Simulation summary

H-terminated Si0.5Ge0.5(100)-(2×1) (one H per dimer atom), surface Si atom (bonded to H, Si and Ge, and to C of the adsorbate; level with the adsorbate-free surface's top heavy atom) beside reacted ZnEt2 (split into C2H5Zn (on Ge) and C2H5 (on Si)), adsorbed at a surface density of 0.82 × 10¹⁴ per cm² / r2SCAN+rVV10 (remark: one random arrangement of the alloy; other products may be lower) / bond length Si-H: 1.50 Å / bond length Si-Si: 2.36 Å / bond length Si-Ge: 2.39 Å / bond length Si-C (to the adsorbate): 1.89 Å
interstitial H in non-crystalline In-Zn oxide of metal ratio In:Zn = 1:3, number of atoms: 153, sample index: 6 / HSE06 (remark: a learned potential made the glass; the activation energy is too high, to judge by measurements) / long-range migration barrier from the deepest site (charge +1): 1.56 eV
adsorbed HF + adsorbed O → adsorbed OH + adsorbed F over Cu(111) / harmonic transition-state theory on RPBE//rev-vdW-DF2 / log10 of the backward rate constant in s⁻¹ (300 °C, per site at unit coverages): 9.6
freestanding (111) membrane of 8 cation layers taken from the rhombohedral R3 polymorph of HfO2, indices referred to a 5.1 × 5.1 × 5.1 Å cell, clean surfaces, faces labeled by the as-cut polarization / one-shot HSE06 on r2SCAN+rVV10 orbitals and geometries (remark: not checked against measurements) / energy of the crystal that it was cut from relative to the bulk monoclinic (P21/c) phase: 211.0 meV per cation
hexagonal tantalum(III) nitride (No. 187), H randomly substituted for N, N-site fraction 6%, overall site fraction 2.9/100 / r2SCAN on PBEsol geometries / rough share of the projected density of states at the Fermi level (on Ta): 92 % / rough share of the projected density of states at the Fermi level (on N): 8 % / rough share of the projected density of states at the Fermi level (on H): 1 %
uncovered (111) face of palladium, C atom (in C2H6N; bonded to 3 H and N; one of 2 alike) of the adsorbed product of the step SiMe3(NMe2) → SiMe3* + NMe2*, adsorbed at a surface density of 0.95 × 10¹⁴ per cm² / RPBE ΔSCF on r2SCAN+rVV10 geometries (remark: its lab check passed, but had no case like this; the product may have lower forms) / core-level C 1s binding energy (from the Fermi level, calibrated to one measured line): 284.86 eV
free pair of neutral fluorine and arsenic atoms, lowest state found, referenced to the free atoms / scalar-relativistic r2SCAN (remark: not checked against measurements) / interaction energy (0.45 Å apart): 816.9 eV / interaction energy (0.5 Å apart): 599.4 eV / interaction energy (0.6 Å apart): 343.4 eV / interaction energy (0.7 Å apart): 207.3 eV / interaction energy (0.8 Å apart): 122.1 eV / interaction energy (0.9 Å apart): 69.15 eV
HI on the (0001) surface of ruthenium precovered with 11.8 oxygen atoms per nm², supercell area of 1.02 nm² / RPBE//rev-vdW-DF2 (remark: the same calculation in rev-vdW-DF2 missed its lab check on clean surfaces; an adsorbed state may be short-lived) / change in adsorption energy from the clean surface (positive if weaker): 0.38 eV
(101) face of alpha-cristobalite SiO2 carrying 4.9 hydroxyls per square nanometre as single silanols, Ru atom (in C8H8O2Ru; bonded to 6 C, and to O of the surface) of the adsorbed product of the step Ru(chd)(CO)3 → Ru(chd)(CO)2* + CO (chd = 1,3-cyclohexadiene), adsorbed at a surface density of 0.61 × 10¹⁴ per cm² / PBEsol ΔSCF on r2SCAN+rVV10 geometries (remark: its lab check passed, but had no case like this; its calibration, in a metal, may not carry over; the product may have lower forms; less sure for a transition metal in a compound) / core-level Ru 3d5/2 binding energy (from the vacuum level of the adsorbate-free surface, calibrated to one measured line): 286.29 eV
lone Cs atom on free-standing graphene with a triangular tetravacancy (central C and its three neighbours missing) singly H-terminated at its 6 rim sites, at its final position after adsorption / r2SCAN+rVV10 / Bader charge of Cs: 0.89 e / Hirshfeld moment of Cs: 0.00 μB / net spin moment: 1 μB / shortest Cs-C distance: 3.07 Å
amorphous InGaZnO_x (In/Ga/Zn molar ratio 1/1/2), Zn atom (bonded to 4 O; 3.58 Å from the defect) at interstitial H (charge +1; as a hydroxyl; nearest metals Zn at 2.2 Å, Zn at 2.4 Å, Zn at 2.5 Å, Ga at 2.5 Å and In at 2.7 Å) / r2SCAN (remark: such values missed their lab check; a learned potential made the glass) / quadrupole coupling C_Q of ⁶⁷Zn: 23.4 MHz / field-gradient asymmetry η: 0.85
a regular Si-O bond near the interface of amorphous HfO2 on amorphous SiO2, 1.3 Å into the amorphous SiO2 from interface 1, total charge 0, reaction: Si-O + H2 → Si-H + H-O / r2SCAN (remark: one path at one site in one model; the products have a lower arrangement; only H's modes are counted; not checked against measurements) / zero-point correction to the forward barrier (with hydrogen): 0.096 eV / zero-point correction to the forward barrier (with deuterium): 0.068 eV / zero-point correction to the reverse barrier (with hydrogen): -0.140 eV / zero-point correction to the reverse barrier (with deuterium): -0.099 eV / zero-point correction to the reaction energy (with hydrogen): 0.236 eV / zero-point correction to the reaction energy (with deuterium): 0.167 eV
Ir(111) with 3.9×10¹⁴ cm⁻² F adsorbed on the terrace, etch step *IrF + *F → IrF2(g) (the Ir is an adatom, and takes F from the terrace), 1.02 nm² supercell / rev-vdW-DF2//r2SCAN+rVV10 (remark: not checked against measurements; a higher saddle may lie on the way; a structure isn't fully relaxed) / activation barrier: 0.64 eV
aqueous-phase Si-H cleavage reaction between HF and the Si(GeH3)F2-H cluster representing SiGe, associative attack at 1 molar etchant, with 3 more water molecules included explicitly / DLPNO-CCSD(T)/CBS//B3LYP-D4 plus ωB97M-V/SMD solvation (remark: this method missed its lab check; in ωB97M-V/SMD it lies below a neighboring minimum, so is no barrier from that side) / Gibbs energy of the first transition state relative to the separated reactants (Si-F forms and H transfer, 25 °C): 32.9 kJ/mol
gaseous Ru(C2H4)(CO), name: carbonyl(ethylene)ruthenium / B2GP-PLYP-D3(BJ)//ωB97X-D3(BJ) (remark: a ground state's spin is unsure) / electronic energy of the triplet relative to the singlet: 0.39 eV
breaking of the Si-N bond of the SiN_x model cluster Si(NHSiH3)2(OH)-NHSiH3 by the H3PO4/H3O⁺ pair in water, reactants plus 3 explicit H2O, preformed etchant complex conc. 1 M, associative mechanism / r2SCAN-D4/SMD//B3LYP-D4 (remark: this method missed its lab check; ωB97M-V's Si-N barriers are far below those from measured etch rates) / Gibbs energy barrier at 25 °C (largest rise from the reactants or any minimum reached first): 40.0 kJ/mol / log10 of the Eyring rate per bond in s⁻¹ (25 °C, 1 mol/L of preassociated etchant): 5.8